Calculated properties

r2SCAN+rVV10 run on Cu3Ga4Se8 [C2] finished: modulus of elasticity in shear = 26 GPa, Young's modulus (Y) = 67 GPa